Calculated properties

trigonal Ta2Os (space group P-3m1); LDA; ΔE_f -0.30 eV/atom